First-principles data

wurtzite GaN [P6_3mc], Sc(Ga)-F(i) complex, charge 0, spin 1/2, about Cs symmetry, nucleus: Ga with 4 N at 1.89 to 1.96 Å, 1.89 Å from the atom with the most spin; PBEsol on HSE06 geometries (remark: this charge is never the stable one; the isotropic part lacks core polarization); A_iso(⁶⁹Ga): -84.5 MHz; axial hyperfine coupling constant b of ⁶⁹Ga (with A∥ = a + 2b): 2.60 MHz